DFT results

We ran DD-RSH-CAM on Al on Nb's site in B-Nb2O5 (space group C2/c) and found that its d_NN(Al–O) at q = 0 is 1.80 Å, its distance of the Al atom from the lattice site, charge 0 is 0.21 Å, its d_NN(Al–O) at q = -1 is 1.84 Å, its distance of the Al atom from the lattice site, charge -1 is 0.28 Å, its d_NN(Al–O) at q = -2 is 1.84 Å and its distance of the Al atom from the lattice site, charge -2 is 0.17 Å. We ran r²SCAN on an Al_Zr center in zircon (ZrSiO4) and found that its d_NN(Al–O) at q = +1 is 1.88 Å, its distance of the Al atom from the lattice site, charge +1 is 0.45 Å, its d_NN(Al–O) at q = 0 is 1.92 Å and its distance of the Al atom from the lattice site, charge 0 is 0.35 Å. We ran r²SCAN on an Al_i center in quartz-type GeO2 and found that its d_NN(Al–O) at q = +3 is 1.84 Å and its d_NN(Al–O) at q = +1 is 1.70 Å. We ran r²SCAN on Al on Nb's site in ferroelectric LiNbO3 (space group R3c) (remark: this charge state isn't settled) and found that its d_NN(Al–O) at q = -2 is 1.88 Å and its distance of the Al atom from the lattice site, charge -2 is 0.06 Å. When an Al_Hf center in HfSiO4 (space group I4_1/amd, No. 141) is calculated with r²SCAN, the d_NN(Al–O) at q = +1 is 1.88 Å, the distance of the Al atom from the lattice site, charge +1 is 0.44 Å, the d_NN(Al–O) at q = 0 is 1.91 Å and the distance of the Al atom from the lattice site, charge 0 is 0.33 Å. When interstitial Al in ceria (CeO2) (space group Fm-3m) is calculated with HSE06 (remark: this charge state isn't settled), the d_NN(Al–O) at q = +3 is 1.79 Å and the d_NN(Al–O) at q = +2 is 1.79 Å. When an Al_Zn center in ZnO is calculated with DD-RSH-CAM, the d_NN(Al–O) at q = +1 is 1.78 Å and the distance of the Al atom from the lattice site, charge +1 is 0.01 Å. We ran HSE06 on an Al_i center in hexagonal La2O3 (remark: this charge state isn't settled) and found that its d_NN(Al–O) at q = +3 is 1.75 Å and its d_NN(Al–O) at q = +1 is 1.82 Å. We ran DD-RSH-CAM on an Al_Sr center in cubic SrTiO3 and found that its d_NN(Al–O) at q = +1 is 1.81 Å, its distance of the Al atom from the lattice site, charge +1 is 1.17 Å, its d_NN(Al–O) at q = 0 is 1.82 Å and its distance of the Al atom from the lattice site, charge 0 is 1.19 Å. When an Al_i center in B-Ta2O5 is calculated with HSE06 (remark: this charge state isn't settled), the d_NN(Al–O) at q = +3 is 1.85 Å and the d_NN(Al–O) at q = +2 is 1.84 Å. We ran DD-RSH-CAM on an Al_Hf center in o-HfO2 (space group Pca2_1, No. 29) and found that its d_NN(Al–O) at q = +1 is 1.82 Å, its distance of the Al atom from the lattice site, charge +1 is 0.46 Å, its d_NN(Al–O) at q = -1 is 1.88 Å and its distance of the Al atom from the lattice site, charge -1 is 0.26 Å. When an Al_Si center in alpha-quartz SiO2 is calculated with HSE06, the d_NN(Al–O) at q = +1 is 1.67 Å, the distance of the Al atom from the lattice site, charge +1 is 0.07 Å, the d_NN(Al–O) at q = 0 is 1.69 Å, the distance of the Al atom from the lattice site, charge 0 is 0.21 Å, the d_NN(Al–O) at q = -1 is 1.73 Å and the distance of the Al atom from the lattice site, charge -1 is 0.08 Å. When Al on Zr's site in ZrO2 (space group Pca21) is calculated with HSE06, the d_NN(Al–O) at q = +1 is 1.84 Å, the distance of the Al atom from the lattice site, charge +1 is 0.47 Å, the d_NN(Al–O) at q = -1 is 1.91 Å and the distance of the Al atom from the lattice site, charge -1 is 0.26 Å. We ran DD-RSH-CAM on an Al_i center in ordered inverse spinel Zn2SnO4 (space group P4_122, No. 91) (remark: the guest may have taken a host atom's site; this charge state isn't settled) and found that its d_NN(Al–O) at q = +3 is 1.87 Å. We ran r²SCAN on an Al_i center in Pb2ZrTiO6 (space group R3m, No. 160) and found that its d_NN(Al–O) at q = +3 is 1.82 Å and its d_NN(Al–O) at q = +1 is 1.84 Å. When Al on Ti's site in rhombohedral BaTiO3 (space group R3m) is calculated with HSE06, the d_NN(Al–O) at q = +1 is 1.80 Å, the distance of the Al atom from the lattice site, charge +1 is 0.24 Å, the d_NN(Al–O) at q = -1 is 1.93 Å and the distance of the Al atom from the lattice site, charge -1 is 0.05 Å. When an Al_In center in bixbyite In2O3 (at the 8a Wyckoff position with 6 O nearest neighbours, average distance 2.18 Å) is calculated with DD-RSH-CAM, the d_NN(Al–O) at q = +2 is 1.84 Å, the distance of the Al atom from the lattice site, charge +2 is 0.22 Å, the d_NN(Al–O) at q = 0 is 1.99 Å and the distance of the Al atom from the lattice site, charge 0 is 0.00 Å. When an Al_Ga center in ZnInGaO4 (space group R3m, No. 160) is calculated with r²SCAN (remark: this charge state isn't settled), the d_NN(Al–O) at q = +1 is 1.82 Å and the distance of the Al atom from the lattice site, charge +1 is 0.07 Å. When Al on Dy's site in Dy2O3 (space group Ia-3) (on the 8a site with 6 O neighbours at a mean 2.28 Å) is calculated with HSE06, the d_NN(Al–O) at q = +4 is 1.73 Å, the distance of the Al atom from the lattice site, charge +4 is 0.77 Å, the d_NN(Al–O) at q = +3 is 1.75 Å, the distance of the Al atom from the lattice site, charge +3 is 0.62 Å, the d_NN(Al–O) at q = +2 is 1.83 Å and the distance of the Al atom from the lattice site, charge +2 is 0.35 Å. We ran DD-RSH-CAM on an Al_i center in bixbyite Sc2O3 and found that its d_NN(Al–O) at q = +3 is 1.71 Å, its d_NN(Al–O) at q = 0 is 1.80 Å and its d_NN(Al–O) at q = -1 is 1.75 Å. We ran DD-RSH-CAM on an Al_i center in WO3 (space group P2_1/c, No. 14) (remark: this charge state isn't settled) and found that its d_NN(Al–O) at q = +3 is 1.92 Å and its d_NN(Al–O) at q = +2 is 1.93 Å.